Q: What does LAK ΔSCF on r2SCAN geometries give for a W atom (bonded to 3 O at 2.06 to 2.26 Å and 5 W at 2.69 to 3.20 Å; bonded to the added O; in the electrode's outer plane) at interstitial O (1.4 Å outside the electrode's outer plane) in a stack of W(110)/a-HfO2/W(110) stack with 6.2 extra O atoms per nm² (remark: atoms' shifts narrowly missed their lab check; one small model of the interface; the stack has a lower, rebuilt form)?
A: The change in the same atom's W 4f binding energy on introducing the defect is 0.37 eV.

Task: estimate the CCSD(T)//ωB97X-D3(BJ) result for the gas-phase dissociation Ge(NHMe)(NEtMe) → Ge(NEtMe) + NHMe (remark: not checked against measurements).
Answer: D_0 3.33 eV

Task: estimate the r²SCAN result for an O atom (bonded to 2 In and 2 Zn; 3.85 Å from the defect) at interstitial H (charge -1; as H on metal; nearest metals Zn at 1.8 Å, In at 1.9 Å, In at 2.3 Å, Zn at 2.8 Å and Zn at 3.2 Å) in a-InZnO (In:Zn = 1:2) (remark: not checked against measurements; a learned potential made the glass; usually not the lowest form at this charge; includes a lasting rearrangement of the glass; without the cell's charged background, about 0.2 eV higher per unit of positive charge; with the core hole its sign may differ).
Answer: ΔEB(O 1s, initial state) with respect to the pristine-film O average -0.12 eV and O 1s BE shift (initial state only, same atom, defective minus pristine) -0.24 eV

Task: estimate the TASK result for Si on Ga's site near the interface of Al2O3 on GaN(0001) (6.1 Å into the GaN from interface 1, the Ga face, (0001), of GaN against Al2O3) (remark: one site in one model; shallow levels aren't counted).
Answer: stable charge state across the GaN band gap 1 e

Q: What does TASK on r2SCAN geometries give for Sb-site-doped GaSb (F-43m) with 5.5×10²⁰ N atoms per cm³ (3.12% of that sublattice) (periodic array of neutral dopants, at the undoped r2SCAN+rVV10 lattice, no spin-orbit coupling) (remark: not checked against measurements; the conduction band edge is ill-defined)?
A: The shift with doping of the lowest-lying state of the split conduction band minimum (CBM) is -0.905 eV, the fraction of conduction-band-edge spectral weight in the lowest of the split levels is 40 %, the shift of the second-lowest split CBM level upon doping is 0.191 eV, the spectral weight of the second-lowest level formed by splitting of the conduction band edge Ec is 44 %, the shift of the third-lowest component of the split CBM relative to the undoped CBM is 1.276 eV and the spectral weight of level 3 (third-lowest in energy) of the split conduction band edge is 8 %.

Task: estimate the B3LYP-D4/C-PCM result for the second intermediate in the aqueous cleavage of the Si-Si bond of SiH(NH2)2-SiH3 (a cluster model of silicon-rich nitride) by HF (3 further explicit waters, etchant at 1 mol/L, associative path; at this point: adduct).
Answer: Si–Si(leaving group) distance 2.353 Å, interatomic distance between Si and F in the new bond 1.729 Å and bond angle between the newly attached and departing groups 90 °

Task: estimate the r2SCAN on HSE06 geometries result for Pd_{Sn} in rutile tin dioxide in P4_2/mnm, tetragonal (charge +1, spin 1/2, about C2v symmetry, nucleus: Sn with 6 O at 2.06 to 2.07 Å, 3.71 Å from the atom with the most spin, mean of 2 alike) (remark: the isotropic part lacks core polarization).
Answer: ¹¹⁹Sn isotropic hyperfine parameter 12.0 MHz and anisotropic ¹¹⁹Sn hyperfine coupling constant b (A∥ = a + 2b) -0.37 MHz

Q: What does LAK on r2SCAN geometries give for an O atom (bonded to 3 In; to 4 In without the defect; 2.88 Å from the defect) at an O vacancy holding two H (charge 0; as two H on metals; the missing O was bonded to 2 In and 1 Zn; nearest metals Zn at 2.0 Å, In at 2.2 Å, In at 2.5 Å, Zn at 2.7 Å and In at 3.5 Å) in a-InZnO (In:Zn = 5:1) (remark: such values missed their lab check; a learned potential made the glass; includes a lasting rearrangement of the glass)?
A: The electric quadrupole coupling constant C_Q of the O-17 nucleus is 2.82 MHz.

Q: What does PBEsol give for an ordered alloy with Nb on 1 of 16 Cu sites in copper in Fm-3m, cubic (neutral Cu15Nb cell of symmetry Im-3m)?
A: The lattice constant a_avg expressed for the parent unit cell is 3.614 Å.

Q: What does r2SCAN+rVV10 give for the band of the rock of SiH2 bonded to Ge and Si (mixed with the rock of SiH3 bonded to Si; one mode per cell) at the reacting site after the step Si2H6(g) → Si2H5* + H* (at two bonded surface atoms (bare Ge and bare Ge)) on otherwise H-covered Ge(110) (1.4 nm² cell) (remark: not checked against measurements; the product may have lower forms; less sure, as it couples to atoms that were held)?
A: The IR intensity per cell from the dynamic dipole normal to the surface is 0.4 km/mol.

Q: What does r²SCAN give for an O atom (bonded to 1 In, 1 Ga and 2 Zn; 2.95 Å from the defect) at an O vacancy with one H 3.1 Å away (charge -1; as H on metal; the missing O was bonded to 1 Ga and 2 Zn; the metals nearest to the vacant site are Zn at 1.6 Å, Ga at 1.6 Å, Zn at 2.2 Å, Zn at 2.6 Å and In at 3.3 Å) in amorphous oxide with a metal composition of In:Ga:Zn = 2:1:1 (remark: not checked against measurements; a learned potential made the glass; the structure isn't a minimum in HSE06; it may ionize in a larger cell; metals trap two of the electrons, and in HSE06 such forms are almost never as stable as charge +1; without the cell's charged background, about 0.2 eV higher per unit of positive charge; with the core hole its sign may differ)?
A: The ΔEB(O 1s, initial state) with respect to the pristine-film O average is 0.37 eV and the O 1s BE shift (initial state only, same atom, defective minus pristine) is 0.03 eV.

Task: estimate the r²SCAN result for Ga_{Ni} in nickel disilicide in Fm-3m, cubic.
Answer: QTAIM atomic charge q(Ga) 0.05 e, atomic magnetic moment of gallium 0 Bohr magnetons and d_min(Ga-Si) 2.48 Å